Calculated properties

At the the learned potential PET-OMATPES, at its own relaxed structure and not DFT's level, Pa2NiIn4Te2 (I4/mmm) shows a mean atomic volume of the MLFF-optimized structure of 25.02 A^3/atom, a MLIP formation energy (MLIP-relaxed structures) of -0.510 eV/atom and a MLIP energy above competing phases (MLIP-relaxed structures) of 22 meV atom⁻¹.